Computed values

| formula | space group | system | functional | E_vac − EF [eV] |
|---|---|---|---|---|
| ordered PdGe₀.₅Si₀.₅(110) surface | P4mm | 4.8 Å film | GGA-PBEsol | 4.8 |
| ZnTi₈Sb₂(001) surface | C2/m | 12.7 Å film | HSE06 hybrid DFT | 3.8 |